- the aqueous cleavage of the In-O bond of In(OH)2(H2O)-OIn(OH)2(H2O) (a cluster model of In2O3) by HF with H3O⁺, 3 further explicit waters, etchant at 1 mol/L, its parts already together, a path on which the metal first binds the new group: PBE0-D3(BJ)/SMD//B3LYP-D4 (remark: this method missed its lab check; includes the metal's uptake of water; the metal may hold too few waters; forms with a further bridge, which can be much lower, were left out) Gibbs energy change ΔG for forming the prereaction complex from the separated reactants at 25 °C -116.1 kJ/mol, ΔG‡(TS1) vs. separated reactants (In–F formation, 25 °C) -74.4 kJ/mol, G_rel of the intermediate after coordination of a new non-water ligand to the metal and before bond cleavage (25 °C, reference: separated reactants) -117.1 kJ/mol, G_rel of transition state 2 (H transfer and In–O bond rupture, 25 °C, zero at the isolated reactants) -65.9 kJ/mol, relative free energy of the product complex (PC) at 25 °C, with the sum of the isolated reactants set to zero -83.9 kJ/mol
- Mo(NH3)Cl2* → MoCl2* + NH3* on the Mo/N-terminated β-Mo2N(001) surface: harmonic transition-state theory on rev-vdW-DF2 (remark: this method missed its lab check on barriers; the program warned about an electronic state) 300 °C reverse rate constant per site at unit coverages, log10(k/s⁻¹) 5.8
- gas-phase reaction ZrCp2Me2 → ZrCpMe2 + Cp: ωB97M(2)//PBE0-D3(BJ) (remark: not checked against measurements) enthalpy of bond dissociation at 298 K 446.8 kJ/mol
- polar orthorhombic (Pca21) ZrO2 with Al on 6.25% of the cation sites and compensating vacancies on 1.56% of the O sites, (111) film at +2% biaxial strain, one quasi-random Zr30Al2O63 cell, single domain, axis 1 the long one and 3 along the polarization as counted from fluorite: r²SCAN (remark: not checked against measurements) stiffness matrix element C11 261 GPa, stiffness matrix element C22 333 GPa, stiffness matrix element C33 365 GPa, stiffness matrix element C23 115 GPa, stiffness matrix element C13 74 GPa, stiffness matrix element C12 87 GPa
- the reaction NH* → H* + N* on Hf/N-terminated HfN(100): optB88-vdW//rev-vdW-DF2 (remark: the same calculation in rev-vdW-DF2 missed its lab check; the program warned about an electronic state) forward barrier E_a,fwd, referenced to the adsorbed reactant 2.08 eV
- 4H-silicon carbide, vanadium-for-silicon substitution, at the k site of Si, total magnetic moment 1 μ_B for q = 0 and 2 μ_B for q = -1: HSE (remark: from an extrapolated curve; such barriers missed their lab check, and real ones can be far lower) classical hole-capture energy barrier from the crossing of the configuration-coordinate curves, initial charge -1 1.79 eV
- O vacancy near the amorphous HfO2/amorphous InGaZnO4 interface, 1.5 Å into the amorphous HfO2 from interface 2, total charge 0, reaction: the O vacancy + H2 → 2 H on its cations: r²SCAN (remark: one path at one site in one model; the reactants have a lower arrangement; only H's modes are counted; not checked against measurements) forward-barrier shift from zero-point motion with hydrogen -0.105 eV, zero-point energy correction to the forward activation energy, with deuterium -0.074 eV, change in reverse barrier height due to zero-point energy, H case -0.040 eV, change in reverse barrier height due to zero-point energy, D case -0.028 eV, ZPE correction to ΔE_rxn with ordinary hydrogen (protium) -0.065 eV, reaction ZPE change, products minus reactants, with D -0.046 eV
- an α-In2Se3-type monolayer of Ga2S3 in its polar form, the polar form is taken with its fourfold metal below and sixfold above, doped by two symmetric gates, carriers at 300 K, atoms held fixed: PBEsol with spin-orbit coupling (remark: not checked against measurements; rough if the carriers fill a light pocket) μ − E_VBM at an areal hole density of 10×10¹³ cm⁻² -52 meV, μ − E_VBM at an areal hole density of 3×10¹³ cm⁻² 4 meV, μ − E_VBM at an areal hole density of 1×10¹³ cm⁻² 39 meV, E_F relative to the CBM (n_s = 1×10¹³ cm⁻²) -6 meV, E_F relative to the CBM (n_s = 3×10¹³ cm⁻²) 48 meV
- the reaction CHOH* → HCO* + H* on Ru(10-15): rev-vdW-DF2 transition-state O–H bond length for the bond being broken 1.39 angstrom, abs(ν_imag) at the TS, rigid slab 1307 1/cm, net Bader charge of the adsorbate at the transition state -0.49 e, zero-point energy correction to the forward activation energy -0.21 eV
- Si(OEt)4 adsorbed on TiN(111), with a full layer of O in the places of the next N, non-dissociative adsorption, θ = 0.68 nm⁻²: r²SCAN+rVV10 (remark: an idealized termination; a bond of the surface opens) substrate deformation energy E_def,sub 1.65 eV, deformation energy of the adsorbate 0.55 eV, interaction energy between the deformed adsorbate and the deformed surface -3.97 eV, change in nonlocal dispersion energy on adsorption -0.71 eV
- wurtzite Al0.75Sc0.25N containing 2.08 at.% yttrium relative to total cations, fully relaxed, one Al35Sc12YN48 SQS, uniform switching through the layered hexagonal (P6_3/mmc) structure: GGA-PBEsol (remark: not checked against measurements) barrier height for polarization switching 89.4 meV per formula unit, E_reversed − E_initial (dopants fixed in place) 7.3 meV per formula unit
- gaseous Mo(CO)3(CNMe)⁻, doublet, anion of: tricarbonyl(methyl isocyanide)molybdenum: ωB97X-D3(BJ) stockholder (Hirshfeld) charge on Mo 0.19 e, lowest sum of C and O Hirshfeld charges within one carbonyl ligand -0.30 e, highest q_Hirshfeld among the carbonyl ligands -0.29 e, Hirshfeld charge on the methyl isocyanide ligand -0.30 e, Hirshfeld spin density on Mo 0.36, minimum Hirshfeld spin population on a single CO ligand -0.02
- gas-phase dissociative electron attachment e⁻ + HfBr(NMe2)2 → HfBr(NMe2) + NMe2⁻: r²SCAN-D4//ωB97X-D3(BJ) (remark: not checked against measurements; the spin-orbit correction may lower a closed shell slightly too much) thermodynamic threshold (T = 0 K) 3.57 eV
- amorphous SiO2 with 4.1 OH per nm², band of the O-H stretch of hydrogen-bonded OH bonded to Si (the highest in wavenumber of 3 such; one mode per cell) at the reacting site before the step O-H* + O-Hf(C5H5)(NMe2)2* → (O)2Hf(C5H5)(NMe2)* + HNMe2 (earlier: HfCp(NMe2)3 binds at O-H and loses NMe2 as HNMe2), 1.5 nm² cell: rev-vdW-DF2 (remark: such values missed their lab check in r2SCAN+rVV10; one small patch, and a learned potential made the glass) harmonic vibrational wavenumber ν̃ 3373 1/cm
- Ga2O3 in the amorphous phase, Ga atom (bonded to 4 O; 3.80 Å from the defect) at interstitial H (charge -1; as H on metal; nearest metals Ga at 1.7 Å, Ga at 1.8 Å, Ga at 2.6 Å, Ga at 3.2 Å and Ga at 3.4 Å): r²SCAN (remark: not checked against measurements; a learned potential made the glass; usually not the lowest form at this charge; without the cell's charged background, about 0.2 eV higher per unit of positive charge; with the core hole its sign may differ) initial-state ΔBE(Ga 1s) vs. the Ga mean in the defect-free film 0.04 eV, defect-induced initial-state shift in the Ga 1s binding energy of the same atom -0.24 eV
- tetragonal (P42/nmc) ZrO2 with Y on 6.25% of the cation sites, compensating vacancies on 1.56% of the O sites and uncompensated vacancies on 3.12% of the O sites, stress-free, one quasi-random Zr30Y2O61 cell: r²SCAN+rVV10 (remark: this method missed its lab check) energy relative to the polar orthorhombic Pca2_1 phase -14.7 meV per formula unit
- gas-phase reaction [Zr(OH)4]2 → 2 Zr(OH)4: ωB97M(2)//PBE0-D3(BJ) (remark: not checked against measurements) dissociation enthalpy at 298 K 141.5 kJ/mol
- amorphous In-Ga-Zn oxide (In:Ga:Zn = 5:1:6), In atom (neighbours O at 2.11, 2.14, 2.16, 2.20, 2.26 and 2.28 Å; nearest metal Zn at 2.90 Å; 5.02 Å from the defect) at an O vacancy (charge +1; the missing O was bonded to 1 In, 1 Ga and 1 Zn; nearest metals Zn at 1.7 Å, Ga at 1.9 Å, In at 2.7 Å, Zn at 3.3 Å and Zn at 3.3 Å): HSE06 on r²SCAN geometries (remark: not checked against measurements; a learned potential made the glass; it may ionize in a larger cell; this method's Ga and In couplings were 30 to 70% too small in two measured radicals; the isotropic part lacks core polarization; this form is never the stable one in HSE06) ¹¹⁵In isotropic hyperfine coupling constant 84.0 MHz, ¹¹⁵In HFCC (smallest-magnitude principal component) 79.9 MHz, principal ¹¹⁵In hyperfine coupling constant of intermediate magnitude 80.2 MHz, ¹¹⁵In hyperfine coupling tensor principal component (largest in magnitude) 92.0 MHz
- non-crystalline In–Ga–Zn oxide with [In]:[Ga]:[Zn] = 1:3:2, H atom (neighbours Ga at 1.58 Å (which has 3 O); nearest O at 2.44 and 2.53 Å) at an O vacancy holding two H (charge 0; as two H on metals; the missing O was bonded to 2 Ga and 1 Zn; nearest metals Ga at 1.7 Å, Zn at 2.0 Å, Ga at 2.0 Å, Ga at 3.1 Å and In at 3.4 Å): r²SCAN (remark: such values missed their lab check, which had only other elements; a learned potential made the glass) C_Q (e²qQ/h) of ²H 0.071 MHz, electric field gradient asymmetry parameter 0.19
- H2O2-mediated Y–O bond scission in the Y2O3 model cluster YCl2(H2O)-OY(OH)2(H2O) in water without cleavage of the etchant's O–O bond, 3 additional explicit water molecules, 1 M etchant, alternative to the lowest pathway found, incoming group binds to the metal first: PBE0-D3(BJ)/SMD//B3LYP-D4 (remark: this method missed its lab check; rough, as a constrained structure stands in for a saddle; the metal has fewer neighbors than in many solids, so may react far more easily than its film; the metal may hold too few waters; ωB97M-V's barriers on metals are below measured ones; forms with a further bridge, which can be much lower, were left out) Gibbs free energy of activation ΔG‡ at 25 °C for the greatest climb from the reactants or any previously reached minimum 38.8 kJ/mol
- splitting of chemisorbed or physisorbed Si(CH3)3 into Si(CH3)2* + CH3* on aluminum-terminated θ-CuAl2(001): rev-vdW-DF2 transition-state Si–C bond length for the bond being broken 2.65 angstrom, abs(ν_imag) at the TS, rigid slab 162 1/cm, net Bader charge of the adsorbate at the transition state -1.03 e, zero-point energy correction to the forward activation energy -0.05 eV
- W2C (ditungsten carbide) (P-31m, No. 162), vacancy-mediated migration of nickel, W-site substitutional–vacancy pair, vacancy also on the W site: r²SCAN (remark: not checked against measurements; activation energies built on it missed their lab check) in-plane migration barrier, (001) plane 2.80 eV, upper bound on the migration barrier for three-dimensional diffusion 2.85 eV, highest saddle-point energy for solute jumps, relative to the most stable solute–vacancy pair 1.38 eV
- the reactant complex of the gas-phase ligand exchange WCl5 + SiH3N(CH3)2 → W(N(CH3)2)Cl4 + SiH3Cl, doublet: ωB97X-D3(BJ) r(W–Cl) of the scissile bond 2.29 angstrom, W-Cl MBO (bond broken on reaction) 1.08, r(Si–N) of the scissile bond 1.81 angstrom, Si-N MBO (bond broken on reaction) 0.86, W-N bond distance (bond that forms during the reaction) 2.33 angstrom, MBO(W–N) for the bond formed during the reaction 0.41
- bixbyite indium oxide, Zn_{In} center, charge +1, spin 1, on the In site with 6 O at a mean 2.19 Å, about C2 symmetry, nucleus: In with 6 O at 2.13 to 2.29 Å, 4.79 Å from the atom with the most spin, mean of 2 alike: r²SCAN on HSE06 geometries (remark: a lower, rearranged state exists) integrated spin magnetization in the atom's Voronoi volume 0.000 electrons
- beta-Si3N4 (P63/m), B on Si's site next to C on Si's site, charge 0, spin 1/2, about C1 symmetry, nucleus: Si with 4 N at 1.72 to 1.73 Å, 1.72 Å from the atom with the most spin, the higher in isotropic coupling's size of 2 such: DD-PBE0 on HSE06 geometries (remark: the isotropic part lacks core polarization) isotropic hyperfine interaction with the ²⁹Si nucleus 32.2 MHz, anisotropic ²⁹Si hyperfine constant b (A∥ = a + 2b) 0.57 MHz
- alpha-alumina (R-3c, No. 167), H_{i}-V_{Al} pair, charge -2, C1 symmetry, local vibrational mode: the highest of 3, mainly a stretch of O-H: RPBE at r²SCAN's lattice ω_harm 3290 1/cm
- ZnCl2 adsorbed on Rh(111): optB88-vdW//rev-vdW-DF2 (remark: the same calculation in rev-vdW-DF2 missed its lab check; some starts fell apart, so it may be short-lived) ΔE_ads (negative for stable adsorption) -1.90 eV, formation energy relative to Zn(s), HCl(g) and H2(g) -2.78 eV
- gaseous PtBr3⁺, singlet, cation of: platinum tribromide: B2GP-PLYP-D3(BJ)//ωB97X-D3(BJ) singlet–triplet electronic energy gap (E_T − E_S) 0.42 eV
- thermal-mode ALD of MoSi2, step 1 Mo(C6H6)2, step 2 Si2Cl6, step 3 H2, on the Si-terminated tetragonal MoSi2(112) growth surface, doses: 10 Pa for 2 s then 100 Pa for 10 s then 100 Pa for 10 s, with 5 s purges: a mean-field microkinetic model on rev-vdW-DF2 (worse than guessing on published processes) (remark: this model missed its lab check; the model has no sink for the precursor's carbon, so any that stays limits growth; some by-products' volatility is assumed; no growth of MoSi2; that may be false, as this functional puts deposition too far uphill; the lack of growth may be false, as a ligand can't leave in the model) net Mo GPC at 100 °C 0.00 atoms/nm², net Si GPC at 100 °C 0.00 atoms/nm², net Mo GPC at 200 °C 0.00 atoms/nm², net Si GPC at 200 °C 0.00 atoms/nm²
- molecule of O2 occupying an interstice in an amorphous oxide of Ga and Zn in the atomic ratio 2:1, charge -1, as a superoxide ion, with O bonded to Zn at 2.06 Å, and O bonded to Zn at 2.15 Å, Zn at 2.29 Å: r²SCAN (remark: a learned potential made the glass) O–O bond length 1.334 angstrom, highest harmonic frequency from a partial Hessian of the defect atoms only 1151 1/cm, average Bader effective charge of the O in question -0.41 e
- H3PO4-mediated Ti–O bond scission in the TiO2 model cluster Ti(OH)2F-OTi(OH)3 in water, extra explicit waters: 3, etchant: 1 M, path: new group binds to the metal first: r²SCAN-D4/SMD//B3LYP-D4 (remark: this method missed its lab check; the change with temperature is unreliable; rough, as its top isn't a saddle; the metal has fewer neighbors than in many solids, so may react far more easily than its film; the metal may hold too few waters; ωB97M-V's barriers on metals are below measured ones; forms with a further bridge, which can be much lower, were left out) log10 of the Eyring rate constant per bond (s⁻¹) at 80 °C and 1 M etchant 4.6, log10 of the Eyring rate constant per bond (s⁻¹) at 160 °C and 1 M etchant 6.2
- amorphous InZnO_x (In/Zn = 1/1), O atom (neighbours Zn at 1.93 Å (which has 4 O), Zn at 1.97 Å (3 O), In at 2.21 Å (5 O), In at 2.49 Å (5 O); 2.77 Å from the defect) at an O vacancy holding one H (charge -1; as H on metal; the missing O was bonded to 2 In and 1 Zn; nearest metals In at 1.6 Å, In at 1.8 Å, Zn at 2.3 Å, In at 3.2 Å and In at 3.3 Å): r²SCAN (remark: such values missed their lab check; a learned potential made the glass; the structure isn't a minimum in HSE06; it may ionize in a larger cell; metals trap two of the electrons, and in HSE06 such forms are almost never as stable as charge +1) electric quadrupole coupling constant C_Q of the O-17 nucleus 2.73 MHz, electric field gradient asymmetry parameter 0.23